Calculated properties

amorphous In-Ga-Zn oxide (In:Ga:Zn = 4:1:1), O atom (bonded to 3 In; 2.99 Å from the defect) at an O vacancy holding one H (charge +1; as H on metal; the missing O was bonded to 3 In; nearest metals In at 2.1 Å, In at 2.3 Å, In at 2.5 Å, In at 3.1 Å and In at 3.2 Å)
functional: HSE06 on r²SCAN geometries
remark: such values missed their lab check; a learned potential made the glass
NQCC C_Q for ¹⁷O: 4.51 MHz

amorphous In-Ga oxide (In:Ga = 1:5), O atom (bonded to 1 In and 2 Ga; 2.60 Å from the defect) at an O vacancy (charge 0; the missing O was bonded to 3 Ga; nearest metals Ga at 1.5 Å, Ga at 1.5 Å, Ga at 3.4 Å, Ga at 3.7 Å and Ga at 3.7 Å)
functional: HSE06 on r²SCAN geometries
remark: such values missed their lab check; a learned potential made the glass; includes a lasting rearrangement of the glass
NQCC C_Q for ¹⁷O: 5.13 MHz

a-InGaZnO4 cooled at a rate of 270 × 10¹² K/s, O atom (bonded to 2 In, 1 Ga and 1 Zn; 3.76 Å from the defect) at an O vacancy with one H 2.1 Å away (charge -1; as H on metal; the missing O was bonded to 1 Ga and 3 Zn; the metals nearest to the vacant site are Ga at 1.7 Å, Zn at 1.8 Å, Zn at 2.0 Å, Zn at 2.6 Å and Zn at 2.7 Å)
functional: LAK on r²SCAN geometries
remark: such values missed their lab check; a learned potential made the glass; it may ionize in a larger cell; metals trap two of the electrons, and in HSE06 such forms are almost never as stable as charge +1; includes a lasting rearrangement of the glass
NQCC C_Q for ¹⁷O: 2.09 MHz

amorphous indium gallium zinc oxide with an atomic ratio of In:Ga:Zn = 2:3:1, O atom (bonded to 1 In and 2 Ga; 3.26 Å from the defect) at an O vacancy (charge 0; the missing O was bonded to 2 In and 2 Ga; nearest metals Ga at 1.6 Å, In at 1.8 Å, In at 2.5 Å, Ga at 2.8 Å and Zn at 2.9 Å)
functional: LAK on r²SCAN geometries
remark: such values missed their lab check; a learned potential made the glass
NQCC C_Q for ¹⁷O: 5.37 MHz